MgSc2Al9 (P4/mmm), neutral Mg-on-Sc antisite, 48-atom cell; r²SCAN+D3(BJ)-ATM; electronic density of states near the Fermi level (within about 0.4 eV) 0.340 states/eV per atom
Au3CuSn4 (P-3m1), Bi substituting for Sn (site 1 of 4), 1 in 24; SevenNet-l3i5 (machine-learned potential); ΔE_sub 0.20 eV
LuNi(010) slab (Pnma, No. 62), 8.0 Å film; r²SCAN+rVV10; surface energy σ 1.77 J m⁻²
Sb3AsS6, sheet; r2SCAN; calculated maximum bandgap in the neighbourhood of the Fermi energy 1.163 eV; calculated E_gap (HOMO-LUMO) 1.163 eV
Ca2VIr3 (P63/mmc); PBEsol; electronic density of states near the Fermi level (within about 0.4 eV) 0.708 states/eV per atom; G_VRH 63.98 GPa; VRH Young's modulus 169.7 GPa; elastic constant C11 292.9 GPa; elastic constant C12 107.5 GPa; elastic constant C13 104.6 GPa
Fe₂RhAu, (100) surface slab, about 8 Å thick ({110} on the underlying tetragonal axes); PBEsol; electronic density of states near the Fermi level (within about 0.2 eV) 1.048 states/eV per atom; spin polarization ratio near the Fermi energy -54.98 %; largest on-site spin moment 3.041 μB
ScNb₂Si₂(100) slab (P4/mbm, No. 127), 13.7 Å film; HISS; electronic density of states near the Fermi level (within about 0.2 eV) 0.487 states/eV per atom
ordered Hf₀.₅Ti₀.₅Ge₂ (Amm2, No. 38); PET-MAD-S 1.6 (machine-learned potential); bulk elastic modulus 106 GPa